When B4MgW (P6/mmm, #191) is calculated with DFT-r2SCAN, the density of states at the Fermi energy is 0.13 per eV per atom. We ran DFT-r2SCAN on ZrOsP (Pnma) and found that its density of states at the Fermi energy is 0.53 per eV per atom. We ran DFT-r2SCAN on AgPd5Si (P4/mmm, #123) and found that its density of states at the Fermi energy is 0.34 per eV per atom. When SSbY3 (Pnma, #62) is calculated with r²SCAN+rVV10, the density of states at the Fermi energy is 0.41 per eV per atom. When Ag2GdSi2 (I4/mmm, #139) is calculated with DFT-r2SCAN, the density of states at the Fermi energy is 0.20 per eV per atom. We ran DFT-r2SCAN on Hf3Si4Zr2 (P2_1/c, #14) and found that its density of states at the Fermi energy is 0.49 per eV per atom. When Ba3MgAg2 (P4/mmm) is calculated with DFT-r2SCAN, the density of states at the Fermi energy is 0.91 per eV per atom. We ran r²SCAN+rVV10 on La2IrS (R-3m) and found that its density of states at the Fermi energy is 0.59 per eV per atom. We ran DFT-r2SCAN on CN4Y5 (R-3m, #166) and found that its density of states at the Fermi energy is 0.16 per eV per atom. When Mn3TaV2 (P4/mmm, #123) is calculated with DFT-r2SCAN, the density of states at the Fermi energy is 0.42 per eV per atom. We ran DFT-r2SCAN on CuInN2Ti4 (P-6m2, #187) and found that its density of states at the Fermi energy is 0.55 per eV per atom. When Ga3Y4Zn (Pmm2, #25) is calculated with DFT-r2SCAN, the density of states at the Fermi energy is 0.67 per eV per atom. We ran DFT-r2SCAN on Ni3Pb2Se2 shandite and found that its density of states at the Fermi energy is 0.48 per eV per atom. When NbCo2Zn (Fm-3m) is calculated with DFT-r2SCAN, the density of states at the Fermi energy is 0.30 per eV per atom. When Al2MnNi8 (C2/m, #12) is calculated with DFT-r2SCAN, the density of states at the Fermi energy is 0.65 per eV per atom. When CuMg7 (P-6m2, #187) is calculated with DFT-r2SCAN, the density of states at the Fermi energy is 0.32 per eV per atom.